Calculated properties

With HSE06 on r²SCAN geometries, we obtain for an O atom (bonded to 2 In and 2 Ga; 2.96 Å from the defect) at an O vacancy holding two H (charge 0; as two H on metals; the missing O was bonded to 2 In and 1 Zn; nearest metals In at 2.0 Å, In at 2.4 Å, Zn at 3.2 Å, Ga at 3.3 Å and Ga at 3.6 Å) in a-InGaZnO4 (remark: such values missed their lab check; a learned potential made the glass) a quadrupole coupling C_Q of ¹⁷O of -1.70 MHz. Calculations on an O atom (bonded to 2 In and 2 Ga; to 1 In and 2 Ga without the defect; 2.36 Å from the defect) at an O vacancy holding two H (charge +2; as one H on metal and a hydroxyl; the missing O was bonded to 3 In; nearest metals In at 2.0 Å, In at 2.2 Å, In at 2.2 Å, Ga at 3.0 Å and Zn at 3.1 Å) in amorphous In-Ga-Zn oxide (In:Ga:Zn = 4:2:3) with r2SCAN meta-GGA (remark: such values missed their lab check; a learned potential made the glass) yield a quadrupole coupling C_Q of ¹⁷O of 2.72 MHz and a field-gradient asymmetry η of 0.67. Calculations on an O atom (bonded to 2 In and 1 Ga at 1.96 to 2.11 Å) in amorphous multicomponent oxide with In, Ga and Zn cations in a mole ratio of 2:1:1 (defect-free, quenched sample 4) with HSE06 on r²SCAN geometries (remark: such values missed their lab check; a learned potential made the glass; the sign means little, as η is near 1) yield a quadrupole coupling C_Q of ¹⁷O of -3.56 MHz. Calculations on an O atom (bonded to 1 Ga and 2 Zn; 3.24 Å from the defect) at an O vacancy holding two H (charge 0; as two H on metals; the missing O was bonded to 1 Ga and 3 Zn; nearest metals Zn at 1.7 Å, Zn at 1.9 Å, Zn at 1.9 Å, Ga at 2.4 Å and In at 3.5 Å) in amorphous multicomponent oxide with In, Ga and Zn cations in a mole ratio of 1:2:1 with HSE06 on r²SCAN geometries (remark: such values missed their lab check; a learned potential made the glass; includes a lasting rearrangement of the glass) yield a quadrupole coupling C_Q of ¹⁷O of 3.14 MHz. With r2SCAN meta-GGA, we obtain for an O atom (bonded to 1 Ga and 2 Zn; 3.28 Å from the defect) at an O vacancy (charge 0; the missing O was bonded to 3 In and 1 Zn; nearest metals In at 1.5 Å, Zn at 1.8 Å, In at 2.3 Å, In at 2.9 Å and Zn at 3.3 Å) in amorphous multicomponent oxide with In, Ga and Zn cations in a mole ratio of 5:1:6 (remark: such values missed their lab check; a learned potential made the glass; the sign means little, as η is near 1) a quadrupole coupling C_Q of ¹⁷O of -4.24 MHz and a field-gradient asymmetry η of 0.99. With LAK on r²SCAN geometries, we obtain for an O atom (bonded to 1 In and 2 Ga; 2.97 Å from the defect) at interstitial H (charge -1; as H on metal; nearest metals In at 1.9 Å, In at 2.0 Å, Ga at 2.6 Å, In at 2.9 Å and Ga at 3.4 Å) in non-crystalline In-Ga oxide of metal composition In:Ga = 1:1 (remark: such values missed their lab check; a learned potential made the glass; usually not the lowest form at this charge; includes a lasting rearrangement of the glass) a quadrupole coupling C_Q of ¹⁷O of -3.96 MHz. Calculations on an O atom (bonded to 1 Ga and 3 Zn; to 1 Ga and 2 Zn without the defect; 2.36 Å from the defect) at interstitial H (charge +1; as a hydroxyl; nearest metals Zn at 2.4 Å, In at 2.4 Å, Zn at 2.5 Å, Zn at 2.7 Å and Zn at 2.7 Å) in amorphous multicomponent oxide with In, Ga and Zn cations in a mole ratio of 1:3:2 with r2SCAN meta-GGA (remark: such values missed their lab check; a learned potential made the glass) yield a quadrupole coupling C_Q of ¹⁷O of -3.44 MHz and a field-gradient asymmetry η of 0.79. With LAK on r²SCAN geometries, we obtain for an O atom (bonded to 2 In and 2 Zn; to 1 In and 2 Zn without the defect; 3.60 Å from the defect) at interstitial H (charge -1; as H on metal; nearest metals Zn at 1.6 Å, Zn at 1.7 Å, Ga at 2.8 Å, Zn at 3.3 Å and Ga at 3.3 Å) in amorphous multicomponent oxide with In, Ga and Zn cations in a mole ratio of 2:1:2 (remark: such values missed their lab check; a learned potential made the glass; usually not the lowest form at this charge; the sign means little, as η is near 1) a quadrupole coupling C_Q of ¹⁷O of 3.03 MHz.